{"compound": "ordered MoSe1.5Te0.5", "space_group": "Pmc2_1", "system": "nanosheet, thickness of 2 layers", "method": "DFT-PBE", "remark": "doubtful", "electron affinity χ [eV]": 3.61}